crystal; case; functional; remark; result
interstitial N near the interface of amorphous HfO2 on amorphous InGaZn4O7; 0.6 Å into the amorphous HfO2 from interface 2, bonded to 3 O at charge +5, bonded to 1 Hf + 1 In + 1 O + 1 Zn at charge -1; HSE06; "one site in one model; includes a wider rearrangement of the stack; the defect moves or rebonds away from this site; not converged with the cell's size; its depth differs with its charge; this method missed its lab check"; "transition level above valence band of amorphous InGaZn4O7 (+2/-1) 2.46 eV; transition level below conduction band of amorphous InGaZn4O7 (+2/-1) 0.01 eV; transition level above valence band of amorphous HfO2 (+2/-1) 2.46 eV; transition level below conduction band of amorphous HfO2 (+2/-1) 3.09 eV"
C_O point defect close to the interface of amorphous Al2O3 on amorphous InGaZn4O7; a-InGaZn4O7 side of interface 1, d = 6.6 Å; HISS; "one site in one model; a metastable level in HSE06; includes a wider rearrangement of the stack; the same calculation in HSE06 missed its lab check"; transition level above valence band of amorphous InGaZn4O7 (+3/+2) 1.90 eV